DFT results

Formula  Symmetry  System  Functional  Mean electron effective mass [m_e]
trigonal GeO₆Zr₂  P3̄m1, #164  -  PBE  1.12
cubic MgSe₈Y₄Zn  F4̄3m, #216  -  vdW-DF  0.25
orthorhombic BiBrO  Pnma, #62  biaxially strained by +1.5% in the (001) plane  PBEsol  0.60
trigonal Ga₅InN₆  P3m1, #156  biaxially strained by +1% in the (0001) plane  PBE  0.11
Sn4SeS3  Pm  -  PBEsol  0.21
monoclinic Al₄AsPSb₂  Pm, #6  -  r²SCAN  0.35
orthorhombic CsLuO₆Ti₂  Amm2, #38  -  PBEsol  1.82
perovskite CdCsF₃  -  (001) biaxial strain, ε_∥ = -2.4%, ε_⊥ = 0  LDA  0.38